Calculated properties

At the DFT (LDA) level, La2 Mg1 O4 in Cmce shows a magnetization M of 0.0 μB/atom.

According to DFT-r2SCAN, Ag1 Hf4 Pt1 in P4/mmm has a magnetization M of 0.0 μB/atom.

At the r2SCAN+U level, K1 Li1 O1 in Cmce shows a magnetization M of 0.0 μB/atom.

At the r2SCAN+rVV10 level, Ge2 H1 Si1 in R3̄m shows a magnetization M of 0.0 μB/atom.

At the DFT-r2SCAN level, Na5Ca2Al(PO4)4 in Cc shows a magnetization M of 0.0 μB/atom.

At the HSE06+D3 level, Br2 I4 W1 in C2/m shows a magnetization M of 0.0 μB/atom.

At the r2SCAN+rVV10 level, Ba2SiTe4 in P21/m shows a magnetization M of 0.0 μB/atom.

According to DFT-HSE06, Cs1 F3 Mo1 O2 in Imma has a magnetization M of 0.0 μB/atom.

At the r2SCAN+rVV10 level, H4 S5 Sr3 in P3̄m1 shows a magnetization M of 0.0 μB/atom.

At the r2SCAN+rVV10 level, B1 F4 H4 N1 in F4̄3m shows a magnetization M of 0.0 μB/atom.

At the DFT-r2SCAN level, Cd1 H3 In2 P3 Se1 in Cmc2₁ shows a magnetization M of 0.0 μB/atom.

At the r2SCAN+rVV10 level, Br1 F1 Ge1 in P2₁2₁2₁ shows a magnetization M of 0.0 μB/atom.